First-principles data

At the harmonic transition-state theory on optB88-vdW//rev-vdW-DF2 level, the reaction NH2* → NH* + H* on Al-terminated D023-ZrAl3(110) (remark: the same calculation in rev-vdW-DF2 missed its lab check on barriers) shows a log10 of the forward rate constant in s⁻¹ at 200 °C of 0.4, a log10 of the forward rate constant in s⁻¹ at 300 °C of 2.6, a log10 of the forward rate constant in s⁻¹ at 400 °C of 4.2 and a base-10 logarithm of the per-site reverse rate constant in s⁻¹ at 300 °C and unit coverages of 2.2.
At the harmonic transition-state theory on optB88-vdW//rev-vdW-DF2 level, AlI<sub>3</sub>* + NiCl<sub>2</sub>* -> AlClI<sub>3</sub>* + NiCl* on Al-terminated Ni<sub>2</sub>Al<sub>3</sub> (10-11) (remark: the same calculation in rev-vdW-DF2 missed its lab check on barriers; further bonds break past the saddle) shows a log10 of the forward rate constant in s⁻¹ at 200 °C, per site at unit coverages of 1.2, a log10 of the forward rate constant in s⁻¹ at 300 °C, per site at unit coverages of 3.2 and a log10 of the forward rate constant in s⁻¹ at 400 °C, per site at unit coverages of 4.6.
At the harmonic transition-state theory on rev-vdW-DF2 level, the reaction Ru(C6H6)(chd)* → Ru(chd)* + C6H6* on Al-terminated RuAl(100) precovered with 6.2 CH3 per nm² (1.61 nm² cell, chd: 1,3-cyclohexadiene) (remark: this method missed its lab check on clean surfaces' barriers; may be too fast, as any rise to the separated fragments isn't counted) shows a log10 of the forward rate constant in s⁻¹ at 200 °C of -6.8, a log10 of the forward rate constant in s⁻¹ at 300 °C of -3.5, a log10 of the forward rate constant in s⁻¹ at 400 °C of -1.2 and a log₁₀ of the reaction probability per gas-surface collision at 300 °C, without blocking by the layer of -14.8.
At the harmonic transition-state theory on RPBE//rev-vdW-DF2 level, the elementary step SiHF* + * → SiF* + H* on Mo<sub>5</sub>Si<sub>3</sub>(110) with Si termination (remark: the barrier may be too low, as DFT didn't follow the whole path) shows a log10 of the forward rate constant in s⁻¹ at 200 °C of 7.7, a log10 of the forward rate constant in s⁻¹ at 300 °C of 8.5, a log10 of the forward rate constant in s⁻¹ at 400 °C of 9.1 and a base-10 logarithm of the per-site reverse rate constant in s⁻¹ at 300 °C and unit coverages of 7.0.
At the harmonic transition-state theory on optB88-vdW//rev-vdW-DF2 level, the reaction Ni(iPr-amd)2* → Ni(iPr-amd)* + iPr-amd* on Al/Ni-terminated NiAl(110) precovered with 12.2 Al per nm² (1.64 nm² cell, iPr-amd: N,N'-diisopropylacetamidinate) (remark: the same calculation in rev-vdW-DF2 missed its lab check on clean surfaces' barriers; the surface itself rearranges; the saddle has no imaginary mode on a rigid slab; may be too fast, as any rise to the separated fragments isn't counted) shows a log10 of the forward rate constant in s⁻¹ at 200 °C of 10.3, a log10 of the forward rate constant in s⁻¹ at 300 °C of 10.6 and a log10 of the forward rate constant in s⁻¹ at 400 °C of 10.9.
According to harmonic transition-state theory on RPBE//rev-vdW-DF2, RhCl(PF3)2* dissociation to Rh(PF3)2* + Cl* at the (100) surface of rhodium (remark: a bond is so stretched that an adsorbate may be little more than its pieces; it probably has a faster way to split) has a log10 of the forward rate constant in s⁻¹ at 200 °C of 9.9, a log10 of the forward rate constant in s⁻¹ at 300 °C of 10.3 and a log10 of the forward rate constant in s⁻¹ at 400 °C of 10.5.
According to harmonic transition-state theory on r²SCAN+rVV10//rev-vdW-DF2, the dissociation of adsorbed H<sub>2</sub> into 2 adsorbed H on Si-terminated tetragonal WSi<sub>2</sub>(112) precovered with O at 12.1 atoms/nm² (1.24 nm² surface supercell) (remark: the same calculation in rev-vdW-DF2 missed its lab check on clean surfaces' barriers; the surface itself rearranges; the barrier may be too high, as the path starts above the reactants' lowest state; the layer rearranges into a higher form than its reference, and a lower one may exist; may include a further rebuilding of the surface) has a log10 of the forward rate constant in s⁻¹ at 200 °C of 3.6, a log10 of the forward rate constant in s⁻¹ at 300 °C of 4.8 and a log10 of the forward rate constant in s⁻¹ at 400 °C of 5.6.
According to harmonic transition-state theory on rev-vdW-DF2, SiClF(ads) → SiCl(ads) + F(ads) on clean Si-terminated ZrSi<sub>2</sub>(021), axes c < a < b (remark: this method missed its lab check on barriers) has a log10 of the forward rate constant in s⁻¹ at 200 °C of 6.7, a log10 of the forward rate constant in s⁻¹ at 300 °C of 7.7, a log10 of the forward rate constant in s⁻¹ at 400 °C of 8.5 and a base-10 logarithm of the per-site reverse rate constant in s⁻¹ at 300 °C and unit coverages of 4.8.
According to harmonic transition-state theory on RPBE//rev-vdW-DF2, the decomposition of chemisorbed or physisorbed Ti(CH<sub>3</sub>)Cl<sub>3</sub> to surface-bound Ti(CH<sub>3</sub>)Cl<sub>2</sub> and Cl on N/Ti-terminated TiN(100) has a log10 of the forward rate constant in s⁻¹ at 200 °C of 3.0, a log10 of the forward rate constant in s⁻¹ at 300 °C of 4.9, a log10 of the forward rate constant in s⁻¹ at 400 °C of 6.2, a base-10 logarithm of the per-site reverse rate constant in s⁻¹ at 300 °C and unit coverages of 8.6 and a log10 γ at 300 °C, γ = reaction probability per gas-surface collision of -0.6.
According to harmonic transition-state theory on RPBE//rev-vdW-DF2, the reaction Ir(EtCp)(CO)2* → Ir(EtCp)(CO)* + CO* on Ir(111) precovered with 5.6 CO per nm² (1.61 nm² surface supercell) (remark: may be too fast, as any rise to the separated fragments isn't counted; the reactant is unbound in this method, so this means little) has a log10 of the forward rate constant in s⁻¹ at 200 °C of 7.7, a log10 of the forward rate constant in s⁻¹ at 300 °C of 8.5 and a log10 of the forward rate constant in s⁻¹ at 400 °C of 9.1.
At the harmonic transition-state theory on RPBE//rev-vdW-DF2 level, CH<sub>2</sub>CHCHCH<sub>2</sub> loss from Ru(CH<sub>2</sub>CHCHCH<sub>2</sub>)(CO)<sub>3</sub>* to give Ru(CO)<sub>3</sub>* and CH<sub>2</sub>CHCHCH<sub>2</sub>* on Ru(0001) with a pre-existing adlayer of 1.9 CH<sub>2</sub>CHCHCH<sub>2</sub> per nm² (1.59 nm² surface supercell) (remark: a ligand is bound by another atom than usual; may be too fast, as any rise to the separated fragments isn't counted) shows a log10 of the forward rate constant in s⁻¹ at 200 °C of 2.6, a log10 of the forward rate constant in s⁻¹ at 300 °C of 4.4 and a log10 of the forward rate constant in s⁻¹ at 400 °C of 5.7.
According to harmonic transition-state theory on optB88-vdW//rev-vdW-DF2, Mo(PF<sub>3</sub>)* → Mo* + PF<sub>3</sub>* on the Mo/N-terminated β-Mo<sub>2</sub>N(001) surface (remark: the same calculation in rev-vdW-DF2 missed its lab check on barriers; further bonds break past the saddle) has a log10 of the forward rate constant in s⁻¹ at 200 °C of 10.1, a log10 of the forward rate constant in s⁻¹ at 300 °C of 10.4, a log10 of the forward rate constant in s⁻¹ at 400 °C of 10.6 and a base-10 logarithm of the per-site reverse rate constant in s⁻¹ at 300 °C and unit coverages of 12.6.